We ran DFT-r2SCAN on Pt5P5HS5Cl2 (100) in Pc and found that its surface energy per unit area is 0.06 J/m2.